DFT results

When an O atom (bonded to 3 In; 3.00 Å from the defect) (the lower in shift of 2 such) at interstitial H (charge -1; as H on metal; nearest metals In at 1.8 Å, Ga at 2.7 Å, In at 2.9 Å, Ga at 3.3 Å and Ga at 3.7 Å) in amorphous 2:2:1 indium-gallium-zinc oxide is calculated with r2SCAN meta-GGA (remark: not checked against measurements; a learned potential made the glass; usually not the lowest form at this charge; includes a lasting rearrangement of the glass; without the cell's charged background, about 0.2 eV higher per unit of positive charge; with the core hole its sign may differ), the initial-state chemical shift of the O 1s binding energy from its mean in the defect-free film is -0.49 eV and the initial-state O 1s core-level binding energy shift relative to the same atom in the defect-free structure is -0.05 eV. We ran r2SCAN meta-GGA on an O atom (bonded to 2 Ga and 2 Zn; 3.39 Å from the defect) at an O vacancy (charge 0; the missing O was bonded to 3 Ga; nearest metals Ga at 1.6 Å, Ga at 1.7 Å, Ga at 2.4 Å, Ga at 2.8 Å and Zn at 3.1 Å) in amorphous Ga-Zn oxide (Ga:Zn = 2:1) (remark: not checked against measurements; a learned potential made the glass; includes a lasting rearrangement of the glass; with the core hole its sign may differ) and found that its initial-state chemical shift of the O 1s binding energy from its mean in the defect-free film is -0.20 eV and its initial-state O 1s core-level binding energy shift relative to the same atom in the defect-free structure is -0.29 eV.